Simulation summary

| Formula | System | Functional | Remark | Base-10 logarithm of the per-site reverse rate constant in s⁻¹ at 300 °C and unit coverages |
|---|---|---|---|---|
| the reaction Rh(cod)(Cp)* + O* → Rh(cyclo[CCHCHCHCH])(cod)* + OH* on Rh(111) | cod: 1,5-cyclooctadiene | harmonic transition-state theory on r2SCAN+rVV10//rev-vdW-DF2 | the same calculation in rev-vdW-DF2 missed its lab check on barriers; an adsorbate's ring lies on the surface, and has nearly left its metal; the slab's lower magnetic state isn't used | -12.5 |
| Langmuir–Hinshelwood step CH₃CH₂OH* + F* → CH₃CH₂O* + HF* on the (0001) surface of Ru precovered with 11.8 F per nm² | lateral cell area: 1.02 nm² | harmonic transition-state theory on optB88-vdW//rev-vdW-DF2 | the same calculation in rev-vdW-DF2 missed its lab check on clean surfaces' barriers; an adsorbed state may be short-lived | 2.4 |